Within ωB97M-V/SMD//B3LYP-D4, the third intermediate in the aqueous cleavage of the Si-O bond of Si(OSiH3)F2-OSiH3 (a cluster model of SiO2) by HF (4 further explicit waters, etchant at 1 mol/L, associative path; at this point: adduct) is found to have a WBI of the Si–O bond to the leaving group of 0.38, a partial charge on the central Si from IAO population analysis of 1.96 e and a charge of the departing O atom in the intrinsic atomic orbital basis of -0.82 e.

Within transition-state theory on r²SCAN+rVV10, the reaction Mo(MeCp)(CO)2(NO) → Mo(CO)2(NO)* + MeCp* (Mo(MeCp)(CO)2(NO) = dicarbonyl(methylcyclopentadienyl)(nitrosyl)molybdenum) on amorphous TiO2 with 4.1 OH per nm² (1.46 nm² cell, gas at 10 Pa) (remark: this method missed its lab check on sticking probabilities; a lower path may exist; one patch of a glass that a learned potential made; the product can fall back, so it assumes a further step that takes 1 s; the saddle may be that of another motion; with estimated vibrations) is found to have a log10 of the site-normalised net rate (s⁻¹) at 150 °C, parallel reactions not considered of -11.8, a log10 of the site-normalised net rate (s⁻¹) at 250 °C, parallel reactions not considered of -11.2, a log10 of the site-normalised net rate (s⁻¹) at 350 °C, parallel reactions not considered of -11.7 and a log10 of the site-normalised net rate (s⁻¹) at 450 °C, parallel reactions not considered of -12.1.

the gas-phase reaction C6H5NH2 + SiF(OSiH3)3 → HF + Si(OSiH3)3(NHC6H5) (second reactant: a molecular model of a fluoride; surface modeled: silica) was studied in transition-state theory with Eckart tunneling on ωB97M-V//ωB97X-D3(BJ) (remark: not checked against measurements), where its log10 P_rxn (per collision, T = 100 °C, high-pressure limit) equals -20.6, its log10 P_rxn (per collision, T = 200 °C, high-pressure limit) equals -18.0, its log10 P_rxn (per collision, T = 300 °C, high-pressure limit) equals -16.2 and its log10 P_rxn (per collision, T = 400 °C, high-pressure limit) equals -14.9.

cyclo[C(CF3)CHC(CF3)OSiO] adsorbed on Ir(211) was studied in r²SCAN+rVV10//rev-vdW-DF2 (remark: the same calculation in rev-vdW-DF2 missed its lab check), where its formation energy with gas-phase HF, CH4, H2O, SiH4 and H2 molecules as reference equals 4.95 eV.

Within r2SCAN meta-GGA, the Σ57 (871)[-111] symmetric tilt grain boundary in fcc Rh (remark: this method missed its lab check; a lower structure may exist) is found to have a grain-boundary energy γGB of 1.286 J m⁻² and an area-normalized excess volume of 0.25 Å.

gaseous TiCpF2 (name: (cyclopentadienyl)difluorotitanium) was studied in r²SCAN-D4//ωB97X-D3(BJ) (remark: not checked against measurements), where its vertical ionization energy equals 7.62 eV, its adiabatic ionisation energy equals 7.52 eV and its vertical electron affinity equals 0.26 eV.

An In atom (neighbours O at 2.15, 2.16, 2.19, 2.22 and 2.25 Å; nearest metal Ga at 3.20 Å; 4.97 Å from the defect) at an O vacancy (charge +1; the missing O was bonded to 2 In and 1 Ga; nearest metals In at 1.9 Å, In at 2.0 Å, Ga at 2.3 Å, Ga at 3.6 Å and Ga at 3.6 Å) in amorphous InGaO_x (In/Ga = 1/1) was studied in LAK on r²SCAN geometries (remark: not checked against measurements; a learned potential made the glass; the isotropic part lacks core polarization; this form is never the stable one in HSE06), where its a_iso(¹¹⁵In) equals 76.7 MHz, its principal ¹¹⁵In hyperfine coupling constant of least magnitude equals 75.4 MHz, its principal ¹¹⁵In hyperfine coupling constant of intermediate magnitude equals 75.6 MHz and its ¹¹⁵In hyperfine coupling tensor principal component (largest in magnitude) equals 79.2 MHz.

Within transition-state theory on rev-vdW-DF2//r²SCAN+rVV10, the reaction [C2H5O]* + Hf(MeCp)2Me(OMe) → Me* + [C2H5O]Hf(MeCp)2(OMe) (Hf(MeCp)2Me(OMe) = methoxo(methyl)bis(methylcyclopentadienyl)hafnium) at a full inhibitor layer of ethanol (bound by EtOH → C2H5O* + ½ H2; 4.7 per nm²) on pristine Cu(111) (supercell area 1.48 nm², p_gas = 10 Pa) (remark: not checked against measurements; an unconfirmed saddle; with estimated vibrations) is found to have an activation energy for reaction out of the adsorbed state from the Arrhenius equation at 250 °C of 1.38 eV, a lg(k/s⁻¹) for the reaction starting from the adsorbed state, 250 °C of -0.5, a log10 of the rate constant of the reverse reaction in s⁻¹ at 250 °C of -5.4 and a base-10 logarithm of the reactive sticking coefficient, 250 °C of -15.1.